Within RPBE against the same mixture relaxed again, CuGe₂As₃ (Cc) (compare: mixture) is found to have an energy in RPBE above the mixture of its competing phases of 27 meV per atom.
Within r²SCAN, ScFeGe (P-62m) (remark: only rough, in a semimetal) is found to have a ratio of the second-greatest to the greatest of the three principal plasma energies of 0.74.
Within r2SCAN, for the best-conducting or the mean polarisation, PaAs (Fm-3m) (remark: above a zero of ε1 at 0.60 eV that is too damped to count) is found to have an energy of the lowest plasmon for the best-conducting or the mean polarisation of 13.05 eV.
AgCd₂InSe₄ (Cm) was studied in r2SCAN+rVV10, where its highest zone-centre line's slope with pressure equals 4.97 cm⁻¹ per GPa, its highest zone-centre line's Grüneisen parameter equals 1.10, its highest Raman-active line's slope with pressure equals 4.97 cm⁻¹ per GPa, its least Grüneisen parameter of a zone-centre line above 50 cm⁻¹ equals 0.89, its bulk modulus under hydrostatic pressure equals 49 GPa and its highest vibration at Γ, without the longitudinal shift equals 221 cm⁻¹.